DFT results

Q: What does LAK on r²SCAN geometries give for an O atom (neighbours Zn at 1.87 Å (which has 4 O), Zn at 1.94 Å (5 O), Zn at 2.01 Å (5 O), Ga at 2.06 Å (4 O); 3.72 Å from the defect) at interstitial H (charge -1; as H on metal; nearest metals Ga at 1.7 Å, In at 2.3 Å, Ga at 2.5 Å, Ga at 2.6 Å and Zn at 3.1 Å) in melt-quenched amorphous InGaZnO4 (quench rate 270 K/ps) (remark: such values missed their lab check; a learned potential made the glass; usually not the lowest form at this charge)?
A: The ¹⁷O C_Q is -1.86 MHz and the asymmetry parameter of the nuclear quadrupole interaction is 0.32.